Computed values

non-crystalline Ge20Si5S45Te30 was studied in r2SCAN with HSE06's shift (remark: a learned potential made the glass; this method failed a lab check: Tauc gap, between like materials), where its calculated E_Tauc equals 1.12 eV.
Within r2SCAN with HSE06's shift, non-crystalline 26.9Y2O3–46.2SiO2–20.8B2O3–6.2Al2O3 (mol%) (remark: a learned potential made the glass) is found to have a calculated E_Tauc of 6.50 eV and an index of refraction at 633 nm of 1.729.
non-crystalline Ge26Se50Te24 was studied in r2SCAN with HSE06's shift (remark: a learned potential made the glass; this method failed a lab check: Tauc gap, between like materials), where its calculated E_Tauc equals 1.26 eV.
Within r2SCAN with HSE06's shift, non-crystalline Ge25Si11Se64 (remark: a learned potential made the glass; this method failed a lab check: Tauc gap, between like materials) is found to have a calculated E_Tauc of 1.57 eV.
Within r2SCAN with HSE06's shift, non-crystalline 33.3Bi2O3–66.7TiO2 (mol%) (remark: a learned potential made the glass) is found to have a calculated E_Tauc of 3.73 eV and an index of refraction at 633 nm of 2.408.
non-crystalline 20.4Ga2O3–40.8GeO2–20.4In2O3–18.3ZnO (mol%) was studied in r2SCAN with HSE06's shift (remark: a learned potential made the glass), where its calculated E_Tauc equals 2.88 eV and its index of refraction at 633 nm equals 1.910.
non-crystalline Ge15Se85 was studied in r2SCAN with HSE06's shift (remark: a learned potential made the glass; this method failed a lab check: Tauc gap, between like materials), where its calculated E_Tauc equals 1.54 eV.
non-crystalline Ge44Se56 was studied in r2SCAN with HSE06's shift (remark: a learned potential made the glass; this method failed a lab check: Tauc gap, between like materials), where its calculated E_Tauc equals 1.14 eV.
non-crystalline Hf0.75Lu0.16Al0.09O0.75N0.75 was studied in r2SCAN with HSE06's shift (remark: a learned potential made the glass), where its calculated E_Tauc equals 3.49 eV and its index of refraction at 633 nm equals 2.404.
Within r2SCAN with HSE06's shift, non-crystalline Si0.65Al0.35O1.282N0.362 (remark: a learned potential made the glass) is found to have a calculated E_Tauc of 5.82 eV and an index of refraction at 633 nm of 1.672.
Within r2SCAN with HSE06's shift, non-crystalline 38.1Ta2O5–41.3HfO2–11.9Al2O3–8.7Nb2O5 (mol%) (remark: a learned potential made the glass) is found to have a calculated E_Tauc of 4.61 eV and an index of refraction at 633 nm of 2.037.
non-crystalline 29Y2O3–23.7B2O3–47.3SiO2 (mol%) was studied in r2SCAN with HSE06's shift (remark: a learned potential made the glass), where its calculated E_Tauc equals 6.47 eV and its index of refraction at 633 nm equals 1.702.